Computed values

When the Ni-Ru-Ir compound NiRuIr [Ama2] is calculated with DFT (r2SCAN), the unscreened Drude plasma energy is 4.72 eV, the unscreened plasma energy (minimum over polarisation directions) is 3.94 eV, the −ε1/ε2 at 633 nm is 0.40, the total solar absorptance of an opaque surface is 27 %, the fraction of daylight transmitted by a 10-nm-thick film is 10 % and the spectral width of the indefinite-permittivity range is 0.00 eV.
We ran r2SCAN+rVV10 on C2H4Li2N2O6S [P2_1/c] and found that its avg. Bader charge (Li) is 0.92 e, its avg. Bader charge (C) is 1.52 e, its avg. Bader charge (O) is -1.33 e, its avg. Bader charge (N) is -1.50 e, its avg. Bader charge (H) is 0.62 e and its avg. Bader charge (S) is 3.63 e.
We ran hybrid DFT (HSE06) on the lithium chromium tin oxide Li4CrSnO6 [C2] and found that its largest absolute integrated magnetization in any Cr atomic sphere is 1.69 Bohr magnetons.
We ran DFT (r2SCAN) on the Ir-Cu-Zn compound Ir2CuZn8 [Immm] and found that its EFG Vzz (Cu) is -2.38 ×10²¹ V/m², its asymmetry parameter of the electric field gradient at Cu is 0.80, its abs(CQ) for Cu is 12.7 MHz and its highest NQR transition frequency for Cu is 6.98 MHz.
When Na2Cu2Zr3S8 [C2/m] is calculated with DFT (r2SCAN), the electron DOS mass mde is 2.8 m_0, the effective density of states in the conduction band at 300 K is 1.2e+20 per cm³, the CB1–CB2 separation is 0.01 eV, the hole mass is 0.71 m_0, the valence-band density-of-states effective mass is 1.7 m_0 and the valence band effective density of states Nv at 300 K is 5.6e+19 per cm³.
We ran DFT (r2SCAN) on the Mn-Co-Ga compound Mn3Co3Ga2 [Pmmm] and found that its color coordinate L* is 78, its CIE a* is 0.00, its b* (CIELAB color) is 1 and its CIE 1976 a,b chroma is 1.
When ScHf2Fe4Ge4 [Immm] is calculated with DFT (r2SCAN), the net spin moment is 0.00 μ_B/atom.
When BaYCu10 [Pmmm] is calculated with DFT (r2SCAN), the first-neighbor distance r(Cu–Cu) is 2.45 Å, the nearest-neighbour bond length d(Y–Cu) is 2.88 Å and the nearest-neighbour bond length d(Ba–Cu) is 3.06 Å.
When Mg6 N1 Si2 [Fm-3m] is calculated with DFT (r2SCAN), the average atomic basin volume of magnesium from Bader analysis is 6.4 Å^3, the average atomic basin volume of silicon from Bader analysis is 43.5 Å^3 and the average atomic basin volume of nitrogen from Bader analysis is 19.3 Å^3.
We ran DFT (r2SCAN) on the Ti-Au-Al compound TiAu6Al2 [Fmmm] and found that its Ti 3d PDOS per atom integrated over occupied states is 2.9, its band center ε_3d − EF of occupied Ti states is -2.42 eV, its Au 5d PDOS per atom integrated over occupied states is 9.6, its band center ε_5d − EF of occupied Au states is -5.33 eV, its Al 3p PDOS per atom integrated over occupied states is 2.5 and its band center ε_3p − EF of occupied Al states is -4.62 eV.
We ran DFT (r2SCAN) on LaZnIn4 [P21/m] and found that its reflectivity for light of wavelength 450 nm is 67 %, its reflectivity for light of wavelength 550 nm is 66 %, its reflectivity for light of wavelength 633 nm is 66 % and its reflectivity for light of wavelength 650 nm is 67 %.
When LaZrGe [P4/nmm] is calculated with DFT (r2SCAN), the net spin moment is 0.00 μ_B/atom.